DFT results

[CCSD(T) with measured sublimation enthalpies] the reaction MoF6(g) + B2H6(g) → Mo(s) + 2 BF3(g) + 3 H2(g): reaction enthalpy at 298 K = -7.82 eV
[ωB97M(2) with measured sublimation enthalpies] the reaction Ru(cymene)(tmm)(g) + 19 O2(g) → Ru(s) + 14 CO2(g) + 10 H2O(g), cymene: p-cymene, tmm: trimethylenemethane (remark: the same calculation in ωB97M-V missed its lab check): reaction enthalpy at 298 K = -81.85 eV